DFT results

| crystal | theory | remark | result |
|---|---|---|---|
| SnO2(100)/Ba3V2O8(01-12) | r2SCAN+rVV10 | - | work of separation W_sep 1.00 J m⁻²; shortest distance across the interface 2.01 Å; interface dipole 1.51 eV |
| tetragonal YSi2(001)/Cu(111), lattice match 4 | r2SCAN+rVV10 | - | work of separation W_sep 2.62 J m⁻²; shortest distance across the interface 2.18 Å; ΔΦ (YSi2 relative to Cu) -0.374 eV |
| ThN(110)/BaAu2P4(001) | r2SCAN+rVV10 | this method failed a lab check: work of separation | work of separation W_sep 2.38 J m⁻² |
| WP2(021)/InGaSb2(100) [zincblende (110)] | r2SCAN+rVV10 | this method failed a lab check: work of separation | work of separation W_sep 1.07 J m⁻² |
| AlSb(110)/LaCuOSe(100) | r2SCAN+rVV10 | - | work of separation W_sep 0.654 J m⁻²; shortest distance across the interface 1.79 Å; interface dipole 1.53 eV |
| Li(110)/Nb5Ge3(110), lattice match 4 | r2SCAN+rVV10 | - | work of separation W_sep 2.21 J m⁻²; shortest distance across the interface 2.43 Å; ΔΦ (Li relative to Nb5Ge3) -1.41 eV |
| Cu2CdGeTe4(001)/InP(100), lattice match 2 | r2SCAN+rVV10 | - | work of separation W_sep 1.36 J m⁻²; shortest distance across the interface 2.24 Å; interface dipole -0.481 eV |
| BaNb4O6(001)/TiC(100) | r2SCAN+rVV10 | - | work of separation W_sep 2.86 J m⁻²; shortest distance across the interface 2.13 Å; ΔΦ (BaNb4O6 relative to TiC) -1.10 eV |